* Im-3m Na(110) on P21/m Pt6Si5(001): r²SCAN+rVV10 ideal work of separation (W_sep) 1.59 J m⁻², d_min (film–substrate) 2.82 Å, contact potential difference Φ(Na) − Φ(Pt₆Si₅) -2.32 eV
* Ba₂ZnO₃ (001) (C2/c) with a TaO₂ (100) (P4₂/mnm) overlayer, coincidence cell 2: r²SCAN+rVV10 d_min (film–substrate) 1.84 Å, interfacial dipole energy 2.86 eV
* BN (110) (F4̄3m) with a ZnSnF₆ (011̄2) (R3̄) overlayer: r²SCAN+rVV10 with HSE06 band edges valence band offset (ZnSnF₆ relative to BN) -3.14 eV, conduction band offset (ZnSnF₆ relative to BN) -2.60 eV
* 2D heterostructure MoTeSe/MoS₂: r²SCAN+rVV10 with HSE06 band edges (remark: this method failed a lab check: barrier for holes) valence band offset (MoS₂ relative to MoTeSe) -0.460 eV
* Zr₃GeO₈ (101) (I4̄2m) with a SnWO₄ (100) (Pnna) overlayer: r²SCAN+rVV10 ideal work of separation (W_sep) 1.25 J m⁻², d_min (film–substrate) 2.07 Å, interfacial dipole energy 1.09 eV
* Os (101̄0)/1L-HfSe₂ contact: r²SCAN+rVV10 unrelaxed work of separation W_sep 1.31 J m⁻², equilibrium interlayer distance deq 2.27 Å, work function Φ of the contact 5.12 eV, ΔE_vac on adding the sheet -0.216 eV
* Mg (101̄1) (P6₃/mmc) with a Na (110) (Im3̄m) overlayer: r²SCAN+rVV10 ideal work of separation (W_sep) 0.813 J m⁻², d_min (film–substrate) 3.21 Å, contact potential difference Φ(Na) − Φ(Mg) -0.928 eV
* interface between Ir (111) and Ga₂O₃ (011̄2) (corundum type): r²SCAN+rVV10 with HSE06 band edges n-type Schottky barrier 1.74 eV [experiment: Ir on Ga2O3 (β): Schottky barrier for electrons = 1.29 eV (n-type, e-beam evaporated contact, ideality factor 1.45, I-V)]
* GaS (0001) (P6₃/mmc) with a RbHoO₂ (0001) (R3̄m) overlayer: r²SCAN+rVV10 with HSE06 band edges (remark: 4f levels left out) valence band offset (RbHoO₂ relative to GaS) 1.17 eV, conduction band offset (RbHoO₂ relative to GaS) 3.96 eV
* WSe₂ (0001) (P6₃/mmc) with a BaH₂ (100) (Pnma) overlayer: r²SCAN+rVV10 ideal work of separation (W_sep) 0.355 J m⁻², d_min (film–substrate) 2.80 Å, interfacial dipole energy -0.148 eV
* NiSi₂ (110)/1L-PtS₂ contact: r²SCAN+rVV10 with HSE06 band edges (remark: this method failed a lab check: a barrier's change between two contacts, against spectra) n-type Schottky barrier 0.895 eV, p-type Schottky barrier 1.75 eV
* R-3m LaCuO2(01-12) on P4mm BaTiO3(100): r²SCAN+rVV10 with HSE06 band edges valence band offset (LaCuO₂ relative to BaTiO₃) 1.41 eV, conduction band offset (LaCuO₂ relative to BaTiO₃) 1.94 eV